With TASK, we obtain for Cs2PbHgCl6 (Fm-3m) (-3.6% uniaxial strain along [111], other dimensions held) a computed band gap of 2.09 eV.
With AM05, we obtain for LaAu2Hg2 (I4/mmm) an energy of formation of -0.55 eV/atom.
Calculations on Ag2CdGeS3Se (Cm) with PBEsol (remark: without LO-TO splitting) yield a top optical phonon of 359 cm-1.
Calculations on Mn4Co5 (I4/mmm) (+1.2% uniaxial strain along [100]) with PBEsol yield a volume of 11.0 Å³/atom.
With r2SCAN, we obtain for Hf3ZrO8 (I-42m) (-2% biaxial strain in the (001) plane) a lattice constant a of 4.966 Å, a lattice constant c of 10.52 Å, a density of 9.659 g/cm³, a mean distance to the nearest neighbour of 2.039 Å, a shortest distance from Zr to its first shell of neighbours of 2.051 Å and a longest distance from Zr to its first shell of neighbours of 2.051 Å.
With r2SCAN+rVV10, we obtain for C7H3F2As (P21/m) (at 4 GPa) a hole mass (harmonic mean over directions) of 1.933 m_e.
Calculations on CuAg3Hg2Si2S8 (P1) (at 1 GPa) with HSE06 yield a volume of 21.4 Å³/atom.
With r2SCAN, we obtain for Ca2Nb2SnGe (Cmcm) (+0.5% uniaxial strain along [010]) a density of states within about 0.4 eV of the Fermi level of 0.607 states/eV per atom, an energy relative to the unstrained cell of 0.150 meV/atom and a uniaxial stress, positive in tension of 0.410 GPa.